Simulation summary

tetragonal Hf0.5Zr0.5O2 (P42/nmc) whose O sites are 3.12% vacant, uncompensated (in-plane lattice fixed to the polar phase's (111) plane at +2% biaxial strain, most stable orientation of this phase, one Hf16Zr16O62 special quasirandom structure) was studied in r²SCAN+rVV10 (remark: the tetragonal cell is distorted, and is tetragonal only on average), where its effective coordination number around Hf equals 6.3, its mean bond length around Hf equals 2.122 Å, its effective coordination number around Zr equals 6.3, its mean bond length around Zr equals 2.154 Å, its effective coordination number around O equals 3.3 and its mean bond length around O equals 2.139 Å.
Within rev-vdW-DF2 on r²SCAN+rVV10 geometries, the reaction Ti-O + H2O → Ti-OH + H-O of one molecule with one Ti-O bond in a-SrTiO3 (avg. over 3 typical bond sites) (remark: barely checked against measurements; a learned potential made the glass; probably about 0.2 eV too low, to judge by coupled cluster on molecules; the search is unsure in glasses with a metal; at some sites the attacked bond doesn't fully break; at some sites a higher saddle may lie on the way) is found to have an energy of the activated complex relative to the free gas and the bare glass of 0.74 eV.
Within PBE0-D3(BJ)//ωB97X-D3(BJ), the gas-phase dissociative ionization e⁻ + nPrNH2 → CH3CH2CHNH2⁺ + H + 2 e⁻ (parent molecule: propylamine) is found to have a thermochemical threshold at 0 K of 9.29 eV.
AlH2(2,4-pentanedionate) on IrAl(110) with Al/Ir termination (acac: acetylacetonate) was studied in r²SCAN+rVV10//rev-vdW-DF2 (remark: the same calculation in rev-vdW-DF2 missed its lab check; a bond is so stretched that an adsorbate may be little more than its pieces), where its Ead (negative = bound) equals -4.31 eV and its formation energy taking Al(s), CH4(g), H2O(g) and H2(g) as the reference states equals 0.62 eV.
Within DD-PBE0 on HSE06 geometries, interstitial O adjacent to a Cl dopant on a C site in 4H-SiC (4H polytype, charge 0, spin 1/2, on the quasi-cubic site of C, about Cs symmetry, nucleus: Cl with 2 Si at 2.10 to 2.21 Å and 1 O at 2.29 Å, part of the defect, 2.21 Å from the atom with the most spin) (remark: the isotropic part lacks core polarization) is found to have a ³⁵Cl isotropic hyperfine coupling constant of 80.6 MHz and an A_aniso(³⁵Cl) (A∥ = A_iso + 2A_aniso) of 0.51 MHz.
The reaction HF(g) → HF(surface, split or whole) on rearranged form of bare β-Ga2O3(010), after adsorbing 2.9 HF per nm² (1.37 nm² cell) was studied in RPBE//r²SCAN+rVV10 (remark: not checked against measurements; a rebuilt layer, which a real surface needn't reach), where its integral reaction energy at this coverage, averaged from zero coverage equals -1.46 eV and its average ΔE of reaction over the coverage range from 0.7 per nm² to the present coverage equals -1.42 eV.
the gas-phase reaction Si(CH3)3(OCH3) + HOSiH2OSiH2OH → Si(CH3)3(OSiH2OSiH2OH) + CH3OH (path: proton relay through the neighboring OH; second reactant: a molecular model of a pair of neighbouring silanols; surface modeled: silica) was studied in transition-state theory with Eckart tunneling on r²SCAN-D4//ωB97X-D3(BJ) (remark: not checked against measurements; the direct proton transfer may be lower), where its log₁₀ of the rate coefficient in cm³ molecule⁻¹ s⁻¹ at 100 °C in the high-pressure limit equals -32.8, its log₁₀ of the rate coefficient in cm³ molecule⁻¹ s⁻¹ at 200 °C in the high-pressure limit equals -29.7, its log₁₀ of the rate coefficient in cm³ molecule⁻¹ s⁻¹ at 300 °C in the high-pressure limit equals -27.6 and its log₁₀ of the rate coefficient in cm³ molecule⁻¹ s⁻¹ at 400 °C in the high-pressure limit equals -26.1.
Within PBE0-D3(BJ)//ωB97X-D3(BJ), the Ga⁻ + SH channel in DEA to Ga(SH) in the gas phase (remark: not checked against measurements; an atom's spin-orbit lowering may be too small) is found to have a thermochemical threshold at 0 K of 3.21 eV.